Computed values

Crystal & Symmetry & Theory & Result \\
\hline
GaUCl₆ & No. 12 & r2SCAN+rVV10 & exfoliation energy (E_exf) 11.1 meV/Å^2; E_exfol/atom 62 meV atom⁻¹; ionisation energy of the monolayer 7.05 eV \\
NbOCl₂ & No. 5 & r2SCAN+rVV10 & exfoliation energy (E_exf) 14.1 meV/Å^2; E_exfol/atom 46 meV atom⁻¹; ionisation energy of the monolayer 6.30 eV; monolayer electron affinity χ 5.16 eV \\
SnIr₂S₅ & No. 10 & r2SCAN+rVV10 & exfoliation energy (E_exf) 19.1 meV/Å^2; E_exfol/atom 31 meV atom⁻¹; ionisation energy of the monolayer 6.53 eV \\
Ba₆NiPd₂ & No. 12 & r2SCAN+rVV10 & exfoliation energy (E_exf) 33.2 meV/Å^2; E_exfol/atom 198 meV atom⁻¹; density of states D(EF) of the free-standing layer 0.85 per eV per atom; monolayer WF 2.36 eV; net magnetic moment of the monolayer 0.40 μB per formula unit \\
ScTe3 & Cmcm & r2SCAN+rVV10 & exfoliation energy (E_exf) 24.3 meV/Å^2; E_exfol/atom 55 meV atom⁻¹; density of states D(EF) of the free-standing layer 0.23 per eV per atom; monolayer WF 4.78 eV; layer thickness between outermost atomic planes 8.67 Å \\
C₁₂H₁₄CaN₈ & No. 14 & r2SCAN+rVV10 & exfoliation energy (E_exf) 22.0 meV/Å^2; E_exfol/atom 27 meV atom⁻¹; interlayer binding energy without relaxation of the isolated layer 31.4 meV/Å^2; ionisation energy of the monolayer 4.81 eV \\
AgCuF₅ & No. 63 & r2SCAN+rVV10 & exfoliation energy (E_exf) 15.4 meV/Å^2; E_exfol/atom 44 meV atom⁻¹; exfoliation energy E_exf referenced to a more stable stacking sequence 20.8 meV/Å^2; monolayer WF 7.81 eV \\
AuGaTe₃ & No. 2 & r2SCAN+rVV10 & exfoliation energy (E_exf) 18.5 meV/Å^2; E_exfol/atom 85 meV atom⁻¹; ionisation energy of the monolayer 5.34 eV \\
FeNb₂S₄ & No. 164 & r2SCAN+rVV10 & exfoliation energy (E_exf) 27.7 meV/Å^2; E_exfol/atom 38 meV atom⁻¹; density of states D(EF) of the free-standing layer 0.33 per eV per atom; monolayer WF 6.02 eV; net magnetic moment of the monolayer 3.39 μB per formula unit \\
AgS₄ & No. 12 & r2SCAN+rVV10 & exfoliation energy (E_exf) 18.4 meV/Å^2; E_exfol/atom 114 meV atom⁻¹; density of states D(EF) of the free-standing layer 0.18 per eV per atom; monolayer WF 4.93 eV; layer thickness between outermost atomic planes 1.60 Å \\
ordered HfSe₁.₅S₀.₅ & No. 31 & r2SCAN+rVV10 & exfoliation energy (E_exf) 17.2 meV/Å^2; E_exfol/atom 69 meV atom⁻¹; vacuum level difference between the two sides of the monolayer 0.03 eV \\
Ta2NiSe4S2 & C2/m & r2SCAN+rVV10 & exfoliation energy (E_exf) 22.3 meV/Å^2; E_exfol/atom 76 meV atom⁻¹; density of states D(EF) of the free-standing layer 0.17 per eV per atom; single-layer band overlap 0.55 eV; monolayer WF 5.41 eV \\
Ni₅SnTe₂ & No. 139 & r2SCAN+rVV10 & exfoliation energy (E_exf) 29.7 meV/Å^2; E_exfol/atom 52 meV atom⁻¹; density of states D(EF) of the free-standing layer 0.52 per eV per atom; monolayer WF 4.34 eV; layer thickness between outermost atomic planes 6.89 Å \\
ScSiSe₃ & No. 148 & r2SCAN+rVV10 & exfoliation energy (E_exf) 16.7 meV/Å^2; E_exfol/atom 61 meV atom⁻¹; ionisation energy of the monolayer 6.51 eV; monolayer electron affinity χ 4.89 eV \\
NbWS₄ & No. 6 & r2SCAN+rVV10 & exfoliation energy (E_exf) 24.8 meV/Å^2; E_exfol/atom 76 meV atom⁻¹; density of states D(EF) of the free-standing layer 0.37 per eV per atom; monolayer WF 6.09 eV; layer thickness between outermost atomic planes 3.13 Å \\
Mg₃MnI₈ & No. 166 & r2SCAN+U+rVV10 & exfoliation energy (E_exf) 12.0 meV/Å^2; E_exfol/atom 60 meV atom⁻¹; ionisation energy of the monolayer 6.40 eV \\